Simulation summary

When Be2SnSiAs4 in I-4 (at 300 K) is calculated with r2SCAN meta-GGA, the cutoff frequency for 50% of the phonon heat transport in 100 nm grains is 83 cm^-1 and the cutoff frequency for 90% of the phonon heat transport in 100 nm grains is 169 cm^-1.